Calculated properties

GGA-PBEsol predicts that the point defect Zn_Ga (site 1 of 2) in SrGa4O7 (C2/c, monoclinic) (1 in every 8 substituted) has a calculated widest gap near the Fermi level of 2.460 eV and a calculated gap between filled and empty levels of 0.000 eV.

r²SCAN+D3(BJ)-ATM gives the (110) Cu2Ge3O8 surface (C2/m, monoclinic) (9.7 Å thick) (remark: not the ground state) a largest spin moment on one atom of 0.703 μB.

r²SCAN gives the (001) AgAl surface (Fd-3m, cubic) (8.0 Å thick) a work function of 4.35 eV.

DFT-LDA predicts that K2CuIrH6 (P-3m1, trigonal) (remark: doubtful) has a hole mass (harmonic mean over directions) of 1.552 m_e.

r²SCAN gives the point defect V_S[0] (site 4 of 4) in Mg4Pb4S7Se (C2/m, monoclinic) (32-atom supercell) a mean outward shift of the defect site's first shell of neighbours of 0.046 Å and a largest shift of a host atom of 0.255 Å.

HSE predicts that the (110) surface of HfTiMoNi (F-43m) (4.4 Å film) (remark: doubtful: it includes the strain energy of another functional's geometry) has a surface energy of 2.10 J/m².

HSE predicts that the (100) surface of RbSrSb (P4/nmm) (11.2 Å film) has a mean distance to the nearest neighbour of 3.357 Å, a distance between the film's outermost nuclei of 8.573 Å and a shortest distance between two atoms of 3.194 Å.

GGA-PBEsol predicts that the (100) surface of In4GaN5 (Imm2) (6.9 Å film) has an ionization potential of 5.37 eV.

HSE gives Ba4TiCoO8 (Cmmm, orthorhombic) a net moment of 0.07 μB per atom.

EAM (force field) gives the (10-11) Ti4Mo3 surface (R-3m, rhombohedral) (11.3 Å thick) a surface energy of 1.89 J/m².

HSE gives the (11-20) surface of CsLi2BiBr6 (R-3) (10.4 Å film) a mean distance to the nearest neighbour of 2.696 Å, a distance between the film's outermost nuclei of 9.858 Å and a shortest distance between two atoms of 2.438 Å.

DFT-LDA predicts that a 2D slab of BiSBr (bismuth sulfobromide) (P2_1/m, monoclinic) (layer count 5) has an ionization potential of 6.81 eV.

HSE predicts that the (100) Cs2MoOBr5 surface (I4mm, tetragonal) (7.5 Å thick) has an electron affinity of 4.11 eV.

r²SCAN+D3(BJ)+SOC predicts that the (001) WRh3 surface (Pmmn, orthorhombic) (9.5 Å thick) (remark: doubtful: it includes the strain energy of another functional's geometry) has a surface energy of 3.15 J/m².

r²SCAN predicts that a 2D slab of WSTe has an ionization potential of 5.12 eV.

GGA-PBEsol predicts that Ag4Zn2Al (Cmmm, orthorhombic) (remark: doubtful) has a density of states within about 0.4 eV of the Fermi level of 0.277 states/eV per atom.